Calculated properties

Crystal & Functional & Remark & Segregation energy from the W lattice interior, most stable bulk site as reference (negative = stable segregation) [eV] \\
\hline
B diffusion along the Σ5 (001) twist grain boundary in bcc W & GGA-PBEsol & the same calculation in r2SCAN missed its lab check & -4.32 \\